First-principles data

r²SCAN+rVV10 run on a-Si3N4 (F: 4.3 nm⁻², NH: 4.3 nm⁻²), MoF6 adsorbed, supercell area of 1.16 nm² (remark: not checked against measurements; one patch of a glass that a learned potential made; the slab has a lower form) finished: E_ads of the molecule (negative = bound) = -0.63 eV
ωB97M-V//r²SCAN+rVV10 run on NH3 adsorbed on fluorinated α-Al2O3(0001), with 5.1 terminal F and 5.1 bridging F per nm², coverage 0.73 per nm², intact (remark: not checked against measurements; a bond of the surface opens) finished: adsorbate binding energy E_b (more negative = stronger binding) = -1.66 eV
r²SCAN ΔSCF run on diamond cubic silicon [Fd-3m, #227], Sb_Si–In_Si pair, charge 0, atom: Si with 3 Si at 2.33 Å and 1 In at 2.50 Å, 2.5 Å from the defect (remark: such values missed their lab check; one k-point can split like atoms by about 0.3 eV; the frozen core may make Si's shifts 10 to 20% too large) finished: change in silicon 2p binding energy from its perfect-crystal value = -0.51 eV, initial-state Si 2p binding-energy shift with respect to the pristine crystal = -0.46 eV, core-hole screening component of the silicon 2p XPS chemical shift vs. the defect-free crystal = -0.05 eV
r²SCAN+rVV10//rev-vdW-DF2 run on the reaction CH3C(O)CHC(CH2)O* → CH2C(O)CHC(CH2)O* + H* on Ru(10-15) (remark: the same calculation in rev-vdW-DF2 missed its lab check) finished: forward barrier E_a,fwd, referenced to the adsorbed reactant = 0.21 eV
ωB97M-V//ωB97X-D3(BJ) run on gas-phase ion-pair formation e⁻ + PMe2(NHtBu) → PMe2⁻ + NHtBu⁺ (rearranged) + e⁻ (remark: not checked against measurements) finished: thermochemical threshold E_th(0 K) = 7.59 eV
GGA-PBEsol run on polar Pca2₁ phase of HfO2 with 12.5 cat.% La and compensating vacancies on 3.12% of O sites, (001) film, 0% biaxial strain, Hf28La4O62 SQS cell, single domain, axis 1 = long axis, axis 3 ∥ P (fluorite reference) (remark: not checked against measurements) finished: elastic stiffness constant C11 = 304 GPa, elastic stiffness constant C22 = 348 GPa, elastic stiffness constant C33 = 366 GPa, elastic stiffness constant C23 = 129 GPa, elastic stiffness constant C13 = 113 GPa, elastic stiffness constant C12 = 127 GPa
DD-r²SCAN run on alpha-quartz silica [P3221, #154], H_i–As_Si pair, spin-polarized, total moment 0 μB at charge state 0 and 1 μB at charge state -1 (remark: it has rearranged away from the named sites; one charge is never the lowest (negative U); such values missed their lab check) finished: structural relaxation energy of the q = 0 state from the atomic positions of the q = -1 state = 3.06 eV
r²SCAN-D4//ωB97X-D3(BJ) (ωB97X-V for some structures) run on gas-phase reaction Ru(cymene) + Si(NH2)4 → RuH(NHSi(NH2)3)(cymene), second reactant: a molecular model of an amino group; surface modeled: silicon nitride; cymene: p-cymene (remark: not checked against measurements; another of the model's groups binds in the highest saddle, which may lie too low) finished: H(TS) − H(separated reactants) at 298 K on the triplet (S = 1) surface = -39.8 kJ mol⁻¹
GGA-PBEsol run on Ta3Be2 [P4/mbm, #127] (remark: not checked against measurements; the phonons aren't converged) finished: electron-phonon coupling constant λ = 0.632, transport electron-phonon coupling constant λ_tr along a = 0.630, c-axis transport electron–phonon coupling constant = 0.672, logarithmic mean phonon energy, ω_log = 15.9 meV
HSE run on V_O in a-In-Ga-Zn-O (In:Ga:Zn = 5:1:3), N = 168 atoms, sample 3 (remark: a learned potential made the glass; not checked against measurements; the RPA puts such levels lower in energy) finished: depth of the thermodynamic transition level ε(+2/0) below the CBM, using the most stable site for each charge = -0.64 eV
r²SCAN+rVV10//rev-vdW-DF2 run on reaction Al(EtCp)Cl* → Al(EtCp)* + Cl* on Al/Ir-terminated IrAl(110) (remark: the same calculation in rev-vdW-DF2 missed its lab check) finished: forward barrier E_a,fwd, referenced to the adsorbed reactant = 1.34 eV
GGA-PBEsol run on cubic boron phosphide, O_P, defect charge -1, O relaxes away from the ideal site (remark: from a small supercell, whose images affect the defect strongly) finished: on-site force constant of O along the softest direction = 4.2 eV/Å², intermediate principal value of the onsite force-constant tensor Φ_ii of the oxygen atom = 8.1 eV/Å², on-site force constant of O along the stiffest direction = 28.2 eV/Å²